Calculated properties

| Formula | Space group | Functional | Remark | E_mix (ref. Cs2PbSnBr6 and Cs2PbSnCl6, both P4/mmm) [meV/atom] |
|---|---|---|---|---|
| orthorhombic Cs2PbSnBr3Cl3 | Cmmm | LDA+SOC | doubtful: it includes the strain energy of another functional's geometry | 2.633 |
| tetragonal Cs2PbSnBrCl5 | P4/mmm | DFT-PBEsol | doubtful: the cell and its end members may not have kept one structure | 1.786 |